Ba3GaAlSi2 (Imm2) was studied in r²SCAN, where its Fermi-level DOS projected onto Ba 5d orbitals (per eV per Ba atom) equals 0.52, its Fermi-level DOS projected onto Ga 4s orbitals (per eV per Ga atom) equals 0.028, its Fermi-level DOS projected onto Ga 4p orbitals (per eV per Ga atom) equals 0.25, its Fermi-level DOS projected onto Al 3p orbitals (per eV per Al atom) equals 0.23 and its Fermi-level DOS projected onto Si 3p orbitals (per eV per Si atom) equals 0.15.
Ca<sub>8</sub>InN<sub>4</sub> (No. 87) was studied in r²SCAN, where its on-site magnetic moment m_In equals 0.11 μ_B and its on-site magnetic moment m_N equals 0.03 μ_B.
C4H14I6N2Pb (P21/c) was studied in r2SCAN+rVV10, where its in-plane m<sub>e</sub>* equals 0.33 m_e, its DOS effective mass m<sub>d</sub>* of the conduction band equals 0.97 m_e, its effective density of states in the conduction band at 300 K equals 2.4e+19 cm^-3, its energy of the next conduction band above the lowest one equals 0.02 eV, its effective hole mass equals 0.79 m_e and its in-plane effective mass of holes equals 0.60 m_e.
Within r²SCAN, NbVO<sub>5</sub> (No. 62) is found to have a mean atoms-in-molecules (AIM) basin volume for Nb of 9.0 Å³, a mean atoms-in-molecules (AIM) basin volume for V of 7.8 Å³ and a mean atoms-in-molecules (AIM) basin volume for O of 17.3 Å³.
Ba<sub>7</sub>Pd<sub>5</sub> (No. 12) was studied in r²SCAN, where its DOS at the Fermi level equals 0.50 per eV per atom.
Within r²SCAN, NiAs-type chromium monotelluride is found to have a distance between the nearest chromium and tellurium atoms of 2.88 angstrom.
Within HSE, Tl<sub>5</sub>InO<sub>4</sub> (No. 12) is found to have a computed direct band gap of 1.29 eV, a computed band gap including spin-orbit coupling of 0.61 eV and a computed minimum direct band gap with spin-orbit coupling of 1.18 eV.
Within r²SCAN, La<sub>4</sub>CuGe<sub>8</sub> (No. 25) is found to have a mean atoms-in-molecules (AIM) basin volume for La of 22.7 Å³, a mean atoms-in-molecules (AIM) basin volume for Cu of 14.6 Å³ and a mean atoms-in-molecules (AIM) basin volume for Ge of 25.0 Å³.
Within r²SCAN, Ti<sub>3</sub>CrCo<sub>2</sub> (No. 65) is found to have a plasma energy of 4.21 eV, a square root of the mean-square Fermi velocity of 3.47 ×10⁵ m/s, a λ × ρ<sub>0</sub> of 10.4 ×10⁻¹⁶ Ω m², a min. plasma freq. of 3.85 eV, a maximum plasma frequency of 4.40 eV and a resistivity–mean free path product along the best axis of 9.48 ×10⁻¹⁶ Ω m².
Within r2SCAN+rVV10, Rb4CaU3S12 (Im-3m) is found to have a 4p orbital population per Rb atom (occupied states) of 6.0, a normalized first moment of the occupied Rb 4p projected density of states about the VBM of -10.19 eV, a 6d orbital population per U atom (occupied states) of 3.0, a 5f orbital population per U atom (occupied states) of 2.8, a normalized first moment of the occupied U 5f projected density of states about the VBM of -1.65 eV and a 3p orbital population per S atom (occupied states) of 4.5.
Within r2SCAN+U, La<sub>2</sub>MnCrO<sub>6</sub> (No. 2) is found to have a ΔE<sub>f</sub> of -3.1 eV atom⁻¹.
La<sub>2</sub>ScZrP<sub>4</sub> (No. 10) was studied in r²SCAN, where its distance between the nearest zirconium and phosphorus atoms equals 2.71 angstrom, its distance between the nearest scandium and phosphorus atoms equals 2.72 angstrom and its distance between the nearest lanthanum and phosphorus atoms equals 2.95 angstrom.
Within HSE, Co2Mn3Sn(PO4)6 (P1) is found to have a largest magnitude of the magnetisation integrated over one Mn-centred atomic sphere of 3.29 μ_B and a largest magnitude of the magnetisation integrated over one Co-centred atomic sphere of 2.67 μ_B.
Sc3ZrSn2 (Cmmm) was studied in r²SCAN, where its optical dielectric constant (real part, 633 nm) equals 0.36 and its imaginary relative permittivity (2nk) at 633 nm equals 19.
La<sub>2</sub>Cu<sub>2</sub>O<sub>5</sub> (No. 2) was studied in r²SCAN, where its splitting between the top valence band and the next same-spin band equals 0.03 eV.
BiGa<sub>2</sub>S<sub>4</sub> (No. 126) was studied in r2SCAN+SOC, where its valence-band spin-splitting energy equals 0.00 meV, its k-linear spin-splitting coefficient of the valence band equals 0.00 eV Å, its conduction-band spin splitting Δ<sub>c</sub> equals 0.00 meV and its conduction-band spin-splitting coefficient α equals 0.00 eV Å.
C22H28Ag2N4O10S2 (P-1) was studied in r2SCAN+rVV10, where its 2p orbital population per N atom (occupied states) equals 3.6, its normalized first moment of the occupied N 2p projected density of states about the VBM equals -5.07 eV, its 1s orbital population per H atom (occupied states) equals 0.6, its normalized first moment of the occupied H 1s projected density of states about the VBM equals -6.32 eV, its 3p orbital population per S atom (occupied states) equals 1.3 and its normalized first moment of the occupied S 3p projected density of states about the VBM equals -6.74 eV.
KSmTe2 (R-3m) was studied in r2SCAN+rVV10, where its conduction-band effective mass parallel to the ab plane equals 0.41 m_e and its effective electron mass in the c direction equals 0.71 m_e.
Within r²SCAN, HfRh<sub>5</sub>Ga<sub>4</sub> (No. 123) is found to have a V<sub>zz</sub>(Hf) of -11.0 ×10²¹ V/m², an EFG asymmetry (Hf) of 0.00, a magnitude of the Hf quadrupole coupling constant of 898 MHz and a maximum hafnium nuclear quadrupole resonance (NQR) frequency of 192 MHz.
Ti<sub>4</sub>Ni<sub>2</sub>Pt<sub>3</sub> (No. 12) was studied in r²SCAN, where its maximum sphere-projected spin moment equals 0.58 μ_B.
Within r2SCAN+rVV10, KYMgCl6 (P-31c) is found to have a valence-band separation E<sub>v1</sub> − E<sub>v2</sub> of 0.00 eV.
Within r²SCAN, Sr<sub>2</sub>Cu<sub>15</sub>Zn<sub>2</sub> (No. 166) is found to have a plasma energy of 4.72 eV, a square root of the mean-square Fermi velocity of 5.96 ×10⁵ m/s, a λ × ρ<sub>0</sub> of 14.1 ×10⁻¹⁶ Ω m², a min. plasma freq. of 4.35 eV, a maximum plasma frequency of 5.39 eV and a resistivity–mean free path product along the best axis of 11.5 ×10⁻¹⁶ Ω m².
Hg2AsCl2 (C2/m) was studied in r2SCAN+rVV10, where its G-modulus equals 8.9 GPa, its Young's modulus of elasticity equals 25.1 GPa, its Poisson's ratio ν equals 0.41, its theoretical density equals 7.16 g/cm3, its bulk modulus −V(∂P/∂V) equals 43.8 GPa and its universal elastic anisotropy index equals 17.
Within r2SCAN+SOC, Ac<sub>2</sub>WN<sub>4</sub> (No. 12) is found to have a valence-band spin-splitting energy of 0.00 meV, a k-linear spin-splitting coefficient of the valence band of 0.00 eV Å, a conduction-band spin splitting Δ<sub>c</sub> of 0.00 meV and a conduction-band spin-splitting coefficient α of 0.00 eV Å.
Within r²SCAN, Cs<sub>2</sub>PdC<sub>2</sub> (No. 164) is found to have a valence-band separation E<sub>v1</sub> − E<sub>v2</sub> of 0.00 eV.
KHfON (Pca21) was studied in r²SCAN, where its average electron effective mass equals 0.72 m_e.
MgRhCuGa (Pmmm) was studied in r²SCAN, where its 4p orbital population per Ga atom (occupied states) equals 2.7 and its occupied Ga 4p band center relative to the Fermi level equals -3.86 eV.
Hf<sub>3</sub>NiGa<sub>2</sub>Al<sub>3</sub> (No. 189) was studied in r²SCAN, where its ΔE<sub>f</sub> equals -0.6 eV atom⁻¹.
Within r²SCAN, LaZr<sub>2</sub>Pt<sub>2</sub> (No. 139) is found to have an interband ε<sub>2</sub> averaged over 800–2500 nm of 25.
Sc<sub>2</sub>NiSi (No. 11) was studied in r²SCAN, where its average partial charge on scandium by Bader partitioning equals 1.52 e, its average partial charge on nickel by Bader partitioning equals -1.48 e and its average partial charge on silicon by Bader partitioning equals -1.57 e.
Within r2SCAN+rVV10, SrCoB (No. 129) is found to have a bulk elastic modulus of 59 GPa.
KZn2Cl5 (P21/m) was studied in r2SCAN+rVV10, where its 3p orbital population per K atom (occupied states) equals 6.0, its normalized first moment of the occupied K 3p projected density of states about the VBM equals -11.31 eV, its 3d orbital population per Zn atom (occupied states) equals 10, its normalized first moment of the occupied Zn 3d projected density of states about the VBM equals -4.94 eV, its 3p orbital population per Cl atom (occupied states) equals 5.7 and its normalized first moment of the occupied Cl 3p projected density of states about the VBM equals -1.42 eV.